DFT results

At the r2SCAN level, hydrogen interstitial impurity at the (110) twin interface in MnP-type NiSi (most stable site, one solute atom per 0.68 nm²) shows a shortest H-Ni distance from the solute of 1.66 Å, a shortest H-Si distance from the solute of 1.89 Å, a Bader charge of the H solute of -0.29 e and a Voronoi volume of the H solute of 7.5 Å³.
At the RPBE on rescaled r2SCAN geometries (VASP) level, Ti_Ru at the (111) intrinsic stacking fault in ruthenium (space group Fm-3m) (relative to its site in the bulk) (remark: not checked against measurements) shows a site energy (1.1 Å from the fault's middle, in hexagonal stacking) of 0.140 eV, a site energy (3.2 Å from the fault's middle, in cubic stacking) of 0.018 eV and a site energy (5.4 Å from the fault's middle, in cubic stacking) of -0.062 eV.
According to ωB97M-V//ωB97X-D3(BJ), the gas-phase dissociation Mo(O)EtCl → Mo(O)Et + Cl (remark: not checked against measurements; a ground state's spin is unsure) has a bond dissociation energy at 0 K of 4.70 eV.
According to r2SCAN-D4//ωB97X-D3(BJ), gaseous Ta(OMe)3 (name: trimethoxotantalum) (remark: not checked against measurements) has a vertical ionization energy of 5.58 eV and an adiabatic ionization energy of 5.50 eV.
According to r2SCAN, lutetium-doped wurtzite Ga0.75Sc0.25N (12.5% of cation sites) (stress-free, one quasi-random Ga30Sc12Lu6N48 cell, single domain) (remark: the same calculation in r2SCAN+rVV10 missed its lab check) has a piezoelectric constant d33 of 19.2 pm/V, a piezoelectric constant d31 of -7.2 pm/V, a piezoelectric constant d15 of -2.7 pm/V and a piezoelectric constant d33,f of a clamped film (along c) of 10.45 pm/V.
At the r2SCAN ΔSCF on HSE06 geometries level, the mean line of the regular O atoms inside the amorphous Al2O3 in a stack of Al2O3 on the cation-terminated (001) face of In0.5Ga0.5As (remark: one small model of the interface; the alloy is an ordered stand-in) shows a core-level O 1s binding energy (from the valence band maximum of In0.5Ga0.5As, calibrated to one measured line) of 530.93 eV.
According to LAK on r2SCAN geometries, a Ga atom (neighbours O at 1.88, 1.89, 1.93, 1.93 and 2.06 Å; nearest metal Zn at 2.96 Å; 2.49 Å from the defect) at interstitial H (charge +1; as a hydroxyl; nearest metals Ga at 2.3 Å, In at 2.5 Å, Ga at 2.5 Å, Zn at 2.6 Å and Ga at 2.7 Å) in melt-quenched amorphous InGaZnO4 (quench rate 270 K/ps) (remark: such values missed their lab check; a learned potential made the glass; the sign means little, as η is near 1) has a quadrupole coupling C_Q of ⁷¹Ga of 16.1 MHz and a field-gradient asymmetry η of 0.95.
At the r2SCAN level, H at the Mo(110)/TaN(0001) coincidence interface with Ta-terminated WC-type TaN (one solute atom per 1.05 nm², matched at 15:14 surface cells, rotated by 0.4°, TaN strained by 1.4% and -0.7%) (remark: not checked against measurements; an idealized interface, with no sites tried inside the TaN) shows a segregation energy from an interstitial site in bulk Mo (negative if bound) (most stable site) of -0.82 eV.
At the transition-state theory on r2SCAN+rVV10 level, the reaction Ta(NtBu)(NMe2)3 → TaC10H27N4* (in which the surface's N-Si bond parts; Ta(NtBu)(NMe2)3 = (tert-butylimido)tris(dimethylamido)tantalum) on a-Si3N4 with an areal density of 4.3 per nm² for NH2 and 4.3 per nm² for NH (1.16 nm² cell, gas at 10 Pa) (remark: this method missed its lab check on sticking probabilities; crowded by its periodic images; its edge-sharing tetrahedra may be unusually reactive; one patch of a glass that a learned potential made; other bonds change too; the product can fall back, so it assumes a further step that takes 1 s; the slab has a lower form; with estimated vibrations) shows a log10 of the net rate per site in s⁻¹, ignoring competing reactions (150 °C) of -5.8, a log10 of the net rate per site in s⁻¹, ignoring competing reactions (250 °C) of -5.5, a log10 of the net rate per site in s⁻¹, ignoring competing reactions (350 °C) of -5.4 and a log10 of the net rate per site in s⁻¹, ignoring competing reactions (450 °C) of -6.2.
According to ωB97X-D3(BJ), gaseous RuI2(CO)⁺ (doublet, cation of: carbonyldiiodoruthenium) (remark: a ground state's spin is unsure) has a Ru-I distance (center to ligand) of 2.436 Å, a Ru-C distance of 1.836 Å, a C-Ru-I angle of 93 degrees and a I-Ru-I angle of 104 degrees.
According to r2SCAN, an added La atom in a-La2O3 (charge +3, mean over cells' lowest sites) (remark: a learned potential made the glass) has a Bader charge of La of 2.07 e and a net spin moment of 0 μB.
At the r2SCAN-D4/SMD//B3LYP-D4 with 12 explicit outer waters level, the aqueous equilibrium [Ir(NH3)(H2O)5]³⁺ ⇌ [Ir(NH3)(OH)(H2O)4]²⁺ + H⁺ (remark: the same calculation in ωB97M-V/SMD missed its lab check; the method's mean absolute error on like measurements is 2.6 log units) shows a pKa at 25 °C of 2.1.